Computed values

Compound	Functional	Shortest Ni–Al bond length between adsorbate and surface [Å]	Nearest-neighbor distance from adsorbate Ni to surface Ni [Å]	Shortest Cl–Al bond length between adsorbate and surface [Å]	Maximum Ni-C bond length within the adsorbate [Å]	C–H bond distance in the adsorbate [Å]	C–C bond distance in the adsorbate [Å]
Ni(C2H4)Cl adsorbed on Al/Ni-terminated NiAl(110)	rev-vdW-DF2	2.41	2.48	2.30	2.06	1.09	1.40